Computed values

We ran r2SCAN+rVV10 on triclinic TlSbSe2 in P-1 and found that its net magnetization is 0.0 Bohr magnetons per atom.

When Ti3Pd3AlSi2 in P-62m is calculated with DFT-r2SCAN, the crystal density is 6.70 g/cm^3, the energy relative to competing phases is 43 meV per atom, the E_coh is 5.16 eV atom⁻¹ and the N(EF) is 0.56 per eV per atom.

We ran r2SCAN+U on orthorhombic Cs4CoSiO6 in Amm2 and found that its largest site-resolved magnetic moment is 2.92 Bohr magnetons, its saturation magnetic polarisation Js is 0.00 T and its energy of the lowest non-ferromagnetic order relative to the ferromagnetic state is -13 meV per magnetic atom.

When monoclinic RbAg2F7 in C2/c is calculated with DFT-r2SCAN, the net magnetization is 0.0 Bohr magnetons per atom.

When LiLuO2 in I41/amd is calculated with PBE0, the calculated minimum direct energy gap is 6.48 eV, the crystal density is 7.40 g/cm^3 and the energy relative to competing phases is 14 meV per atom.

We ran constrained RPA (on r2SCAN's bands without spin) on VBr3 in P-1 (bands: r2scan) and found that its partially screened Coulomb interaction U of the frontier d bands (cRPA) is 3.3 eV, its Hund's exchange JH of the frontier d bands from constrained RPA is 0.42 eV, its cRPA U/W ratio of the frontier d bands is 4.61 and its ratio of the intersite electron-transfer energy cost to the hopping-induced orbital broadening is 2.90.

We ran r2SCAN linear response, Monte Carlo on cubic Mn2Ni6H in Fm-3m (transition: Curie) and found that its linear-response Curie temperature TC is 1450 K.

We ran DFT-r2SCAN on orthorhombic Rb3AgSe in Pnma and found that its volume is 50 A^3/atom.